DFT (r2SCAN) gives Sr4GeSi3O16H8 (space group P1, No. 1) a net moment of 0.0 μB/atom.

DFT (r2SCAN) predicts that B2 nickel beryllide (remark: the magnetic order is undecided) has a net moment of 0.0 μB/atom.